Computed values

Calculations on germanium substituting for silicon in fluorite-type cobalt disilicide (1-in-16 replacement) with LDA yield a DOS near E_F (about ±0.4 eV) of 0.375 states/eV per atom.